{"compound": "monoclinic ordered RuGe₀.₅Si₀.₅", "space_group": "P2₁", "method": "DFT-PBEsol", "shortest distance between two atoms [Å]": 2.394}
{"compound": "HfZrS4", "space_group": "P21/c", "method": "DFT-PBEsol", "shortest distance between two atoms [Å]": 2.497}
{"compound": "monoclinic RhSi", "space_group": "P2₁/c", "method": "DFT-PBE", "shortest distance between two atoms [Å]": 2.421}
{"compound": "monoclinic CoAuSe₄", "space_group": "P2₁/c", "method": "DFT-PBE", "shortest distance between two atoms [Å]": 2.402}
{"compound": "MnNbSi2", "space_group": "P21", "method": "DFT-PBEsol", "shortest distance between two atoms [Å]": 2.286}
{"compound": "monoclinic ordered W₀.₅Mo₀.₅Si₂", "space_group": "C2/m", "method": "DFT-PBEsol", "shortest distance between two atoms [Å]": 2.589}
{"compound": "monoclinic NbW₃Ti₂C₆", "space_group": "C2/m", "method": "DFT-PBEsol", "shortest distance between two atoms [Å]": 2.144}
{"compound": "wolframite-type ScTaO₄", "method": "DFT-PBE", "shortest distance between two atoms [Å]": 1.908}
{"compound": "monoclinic AuInSn", "space_group": "C2/m", "method": "DFT-PBE", "shortest distance between two atoms [Å]": 2.852}
{"compound": "monoclinic ordered PbS₀.₈Se₀.₂", "space_group": "C2/m", "method": "DFT-PBE", "shortest distance between two atoms [Å]": 2.984}
{"compound": "CoCu2", "space_group": "C2/m", "method": "DFT-PBEsol", "shortest distance between two atoms [Å]": 2.374}
{"compound": "Ga2AlAs3", "space_group": "Cm", "method": "DFT-PBEsol", "shortest distance between two atoms [Å]": 2.458}